Calculations on SrBi2F8 in C2/m with DFT (r2SCAN) (remark: elastically unstable) yield a C11 of 156 GPa, a C12 of 51.0 GPa, a C13 of 34.0 GPa, a C22 of 155 GPa, a C23 of 50.9 GPa and a C33 of 128 GPa.